Calculated properties

[r2SCAN on r2SCAN+rVV10 geometries] hydroxylated (0001) slab of wurtzite ZnO (bridging OH: 5.6 nm⁻²), reacted SiH4 (split into SiH3 (on O) and H (on Zn)), coverage = 0.92/nm2 (remark: the slab has an unscreened polarization field; other products may be lower): adsorption-induced vacuum level shift ΔE_vac (relative to the surface without adsorbate) = 1.75 eV
[RPBE//r2SCAN+rVV10] non-crystalline SiO2 with 4.1 surface OH per nm², reaction O-H* + O-SiI3* → (O)2SiI2* + HI (later ligand exchange; following O-H* + SiI4 → O-SiI3* + HI; the grafted Si is bonded to one O of the surface), 1.45 nm² supercell (remark: not checked against measurements; one patch of a glass that a learned potential made): reaction energy to the separated products = 0.14 eV, pre-desorption reaction energy (to adsorbed products) = 0.32 eV, desorption energy of the gas-phase product = -0.18 eV
[transition-state theory on rev-vdW-DF2//r2SCAN+rVV10] clean nickel (111) surface, reaction Ti(NMe2)4 → Ti(NMe2)3* + NMe2* (dissociative adsorption), 0.83 nm² supercell (remark: r2SCAN+rVV10 missed its lab check on barriers; crowded by its periodic images): log10 k (s⁻¹) for barrier crossing from the adsorbed state, 100 °C = 6.6, log10 k (s⁻¹) for barrier crossing from the adsorbed state, 200 °C = 8.0, log10 k (s⁻¹) for barrier crossing from the adsorbed state, 300 °C = 8.9, log10 k (s⁻¹) for barrier crossing from the adsorbed state, 400 °C = 9.5
[HSE06 ΔSCF on r2SCAN+rVV10 geometries] bare anatase-phase TiO2 (101) substrate, F atom (bonded to Mo; F-Mo 1.83 Å; one of 2 alike) of intact adsorbed MoF6, coverage = 0.86/nm2 (remark: not checked against measurements; at best metastable, as a reacted form is lower): F 1s binding energy shift relative to F bonded to Mo in gas-phase MoF6 = -2.39 eV
[r2SCAN-D4/SMD//B3LYP-D4] Si-Si bond cleavage in Si(OH)3-Si(SiH3)3 (a cluster model of silicon) by HF in aqueous solution, 3 additional explicit water molecules, 1 M etchant, associative mechanism (remark: this method missed its lab check): ΔG of the reactant complex vs. separated reactants (25 °C) = 11.1 kJ/mol, ΔG‡(TS1) vs. separated reactants (Si–F formation, 25 °C) = 49.1 kJ/mol, free energy of intermediate 1 (adduct) at 25 °C with respect to the separated reactants = 40.0 kJ/mol, ΔG_TS2 (Si-Si breaking, T = 25 °C, relative to the free reactants) = 47.6 kJ/mol, G_rel of intermediate 2 after bond scission and attachment of a new group to the center (25 °C, reference: separated reactants) = 20.9 kJ/mol, free energy of the product complex with respect to the isolated reactants at 25 °C = -92.0 kJ/mol
[HISS] Ga-site Al near the a-Al2O3/a-InGaZnO4 interface, layer: amorphous InGaZnO4, distance from interface 2: 0.3 Å, bonded atoms: 5 O (remark: one site in one model; shallow levels aren't counted): thermodynamically stable charge state with EF at the valence band maximum of amorphous InGaZnO4 = 2 e, stable charge state at the CBM of amorphous InGaZnO4 = 0.00 e
[HSE06-D3//r2SCAN+rVV10] hexafluoroacetylacetone (enol) adsorbed on Si(110), with one H on each top Si atom, coverage 0.80 per nm², reacted: C5H3O2F6 (with H from the surface, on Si) (remark: not checked against measurements; other products may be lower): reactive adsorption energy E_ads vs. gas-phase adsorbate (more negative = stronger binding) = -1.55 eV
[binary-encounter-Bethe (BEB) theory on G0W0 levels//ωB97X-D3(BJ)] gaseous Ru(CO)5, name: pentacarbonylruthenium (remark: not checked against measurements): total electron impact ionisation cross-section at 70 eV = 19.9 Å², total electron impact ionisation cross-section at 100 eV = 20.2 Å², total electron impact ionisation cross-section at 200 eV = 17.2 Å², total electron impact ionisation cross-section at 500 eV = 10.7 Å², total electron impact ionisation cross-section at 1000 eV = 6.63 Å²
[HSEsol] Si2N2O [Cmc21], Al on Si's site next to P on Si's site, in its lowest form at each charge (remark: not checked against measurements): trap level Et − Ev (+/0) = 0.16 eV, pressure coefficient of ε(+1/0) − EV = 16 meV/GPa, pressure derivative of the (+1/0) level depth below the conduction-band minimum = 43 meV/GPa
[r²SCAN] wurtzite AlN [P63mc], Na on Al's site, net spin 2 μB at charge 0 and 1 μB at charge -1, in a metastable form at charge -1 (remark: such barriers missed their lab check, and real ones can be far lower): hole capture barrier from Marcus theory (initial charge state -1) = 0.18 eV
[r2SCAN+rVV10] bare W(110), band of the symmetric W-O stretch of O bonded to C and two W (one mode per cell) at the reacting site after the step Ru(dmbd)(CO)3 → Ru(dmbd)(CO)2* + CO* (dmbd = 2,3-dimethylbutadiene), 1.1 nm² cell (remark: such values missed their lab check in r2SCAN+rVV10; the product may have lower forms): harmonic frequency = 413 1/cm, harmonic frequency with H replaced by D = 415 1/cm
[HSEsol] zircon-type ZrSiO4, P_Si-Al_Si pair, ground-state configuration in each charge state (remark: not checked against measurements): trap level Et − Ev (+/0) = 0.34 eV, pressure coefficient of ε(+1/0) − EV = -4 meV/GPa, pressure derivative of the (+1/0) level depth below the conduction-band minimum = 29 meV/GPa
[r²SCAN] amorphous mixed oxide of indium, gallium and zinc in the atomic proportions 3:1:2, O atom (bonded to 3 In, 1 Ga and 1 Zn; to 2 In, 1 Ga and 1 Zn without the defect; 2.77 Å from the defect) at an O vacancy with one H 4.4 Å away (charge -1; as H on metal; the missing O was bonded to 3 In; the metals nearest to the vacant site are In at 1.5 Å, In at 2.2 Å, Ga at 2.5 Å, In at 2.7 Å and In at 3.5 Å) (remark: such values missed their lab check; a learned potential made the glass; it may ionize in a larger cell; metals trap two of the electrons, and in HSE06 such forms are almost never as stable as charge +1; includes a lasting rearrangement of the glass): ¹⁷O QCC (C_Q) = -3.15 MHz, asymmetry ηQ of the quadrupole coupling tensor = 0.60
[ωB97M-V/SMD//B3LYP-D4] aqueous cleavage of the Si-Sb bond of SiH2(OH)-SbH2 (a cluster model of antimony-doped silicon) by HF2⁻ with NH4⁺, 1 M pre-complexed etchant, +3 explicit H2O, associative route (remark: this method missed its lab check): ΔE_elec of the product complex vs. separated reactants = -133.5 kJ/mol
[PBEsol ΔSCF on r2SCAN+rVV10 geometries] hydroxylated α-Al2O3(0001) surface with 15.3 bridging OH groups per nm², surface O atom (bonded to 2 Al, and to V of the adsorbate; accepting an H bond from O; level with the adsorbate-free surface's top heavy atom) beside the adsorbed product of the step O-H* + VOCl3 → O-VOCl2* + HCl, coverage = 0.73/nm2 (remark: its lab check passed, but had no case like this; the product may have lower forms): O 1s binding energy (referenced to the vacuum level of the adsorbate-free surface, calibrated to one measured line) = 534.47 eV, XPS chemical shift of O 1s from the substrate component = 0.13 eV
[RPBE on r2SCAN geometries] initially clean Mo(110) surface with F at a coverage of 21.5 × 10¹⁴ cm⁻², recoil ejection of F from the surface, F recoil perpendicular to and away from the surface, outermost site, 1 F–Mo surface bond, cell area 0.84 nm², 0 K (remark: the same calculation in r2SCAN missed its lab check on differences between elements' cohesive energies): unrelaxed removal energy of neutral F (all atoms fixed) = 5.17 eV